Simulation summary

Task: estimate the DFT (PBEsol) result for Rb2Pt3Se2S2 [Fmm2, orthorhombic] (1 + 1 superlattice).
Answer: energy of formation -0.69 eV per atom

Q: What does DFT (r2SCAN) give for MgSiAsP [P-4] (2 + 2 superlattice)?
A: The energy of formation is -0.47 eV per atom.

Q: What does hybrid DFT (HSE06) give for NbAlCo4 [F-43m] (1 + 1 superlattice) (remark: doubtful: it includes the strain energy of another functional's geometry)?
A: The energy of formation is 0.26 eV per atom.

Q: What does AM05 give for Ir4CoPtNi2 [P-4m2, tetragonal] (2 + 2 superlattice) (remark: doubtful: it includes the strain energy of another functional's geometry)?
A: The energy of formation is 0.01 eV per atom.

Task: estimate the DFT (LDA) result for BaCaSTe [P21/m] (remark: doubtful: it includes the strain energy of another functional's geometry).
Answer: energy of formation -2.05 eV per atom

Task: estimate the DFT (r2SCAN) result for Ca2Sn4Se3S3 [P2/c, monoclinic] (2 + 2 superlattice).
Answer: energy of formation -1.03 eV per atom

Task: estimate the mBEEF result for HfZr3Ti3In [P3m1, trigonal] (2 + 2 superlattice) (remark: doubtful: it includes the strain energy of another functional's geometry).
Answer: energy of formation -0.05 eV per atom

Q: What does DFT (PBEsol) give for MoCo3Pt4 [I4/mmm, tetragonal]?
A: The energy of formation is -0.13 eV per atom.

Q: What does MACE-MPA-0 (machine-learned potential) give for Mg2Ag3In [P-3m1, trigonal]?
A: The energy of formation is -0.19 eV per atom.

Q: What does DFT (PBEsol) give for Zr4RuRh3 [Amm2, orthorhombic]?
A: The energy of formation is -0.75 eV per atom.

Q: What does rSCAN give for MgCu2SnSe2S2 [P2] (1 + 1 superlattice) (remark: doubtful: it includes the strain energy of another functional's geometry)?
A: The energy of formation is -0.68 eV per atom.

Q: What does r²SCAN-L give for NpGa2 [P6/mmm, hexagonal] (remark: doubtful: it includes the strain energy of another functional's geometry)?
A: The energy of formation is -0.29 eV per atom.

Q: What does DFT (r2SCAN) give for Rb4CuAgP2 [C2/m] (1 + 1 superlattice)?
A: The energy of formation is -0.40 eV per atom.

Task: estimate the DFT (PBEsol) result for Co4Pd [Immm, orthorhombic].
Answer: energy of formation 0.06 eV per atom

Q: What does hybrid DFT (HSE06) give for Ta2NiRh [Pmm2, orthorhombic] (1 + 1 superlattice)?
A: The energy of formation is -0.33 eV per atom.

Task: estimate the DFT (r2SCAN) result for YSF [C2/m, monoclinic].
Answer: energy of formation -3.31 eV per atom

Q: What does MS2 give for BaCaAg4 [Pmmm] (1 + 1 superlattice) (remark: doubtful: it includes the strain energy of another functional's geometry)?
A: The energy of formation is -0.17 eV per atom.

Task: estimate the SevenNet-l3i5 (machine-learned potential) result for U2SOTe2 [P21/m] (2 + 2 superlattice).
Answer: energy of formation -1.53 eV per atom

Task: estimate the BEEF-vdW result for AuCu3 [I4/mmm, tetragonal].
Answer: energy of formation -0.03 eV per atom
In the lab, AuCu3 (phase not stated) shows a formation enthalpy of -6.84 kcal/mol (298.15 K).

Q: What does DFT (r2SCAN) give for RbAuC2 [P42/mmc, tetragonal]?
A: The energy of formation is 0.08 eV per atom.

Q: What does vdW-DF2 give for CuCo2Sn [P4/mmm]?
A: The energy of formation is 0.26 eV per atom.

Task: estimate the r²SCAN+D3(BJ) result for Rb2CuAuC4 [P4/mmm, tetragonal] (3 + 3 superlattice) (remark: doubtful: it includes the strain energy of another functional's geometry).
Answer: energy of formation 0.20 eV per atom

Q: What does DFT (r2SCAN) give for Mg2TaPt3 [P4/mmm, tetragonal]?
A: The energy of formation is -0.82 eV per atom.

Task: estimate the LAK result for Ti4CO2N [P4/mmm, tetragonal] (2 + 2 superlattice) (remark: doubtful: it includes the strain energy of another functional's geometry).
Answer: energy of formation -1.96 eV per atom